Calculations on substitutional rhenium (Re_{C}) in diamond (carbon) with HSE06 hybrid DFT yield a shortest Re–C separation, defect charge +1 of 1.83 Å, a displacement of Re from the lattice site in charge state +1 of 0.04 Å, a shortest Re–C separation, defect charge 0 of 1.83 Å, a displacement of Re from the lattice site in charge state 0 of 0.02 Å, a shortest Re–C separation, defect charge -1 of 1.83 Å and a displacement of Re from the lattice site in charge state -1 of 0.01 Å.